Crystal	Case	Theory	Remark	Result
Nb_3 on low-temperature (α) cristobalite SiO<sub>2</sub>(101), 4.9 F·nm⁻²	energetically preferred 3D or upright adsorption geometry	r²SCAN+rVV10	-	shortest Nb-Nb distance within the cluster 2.26 Å; shortest distance to a surface F atom 2.48 Å; net Bader charge on the cluster 0.23 e; net Hirshfeld spin moment on the cluster 1.0 μB; adhesion energy against the free cluster frozen in this shape (positive if bound) 0.61 eV
6-atom Nb cluster on θ-TaN(0001) with a full layer of NH in the sites of the next N	energetically preferred 3D or upright adsorption geometry	PBEsol	an idealized termination	shortest Nb-Nb distance within the cluster 2.41 Å; shortest distance to a surface N atom 2.06 Å; net Bader charge on the cluster 2.43 e; net Hirshfeld spin moment on the cluster 0.0 μB; adhesion energy against the free cluster frozen in this shape (positive if bound) 8.19 eV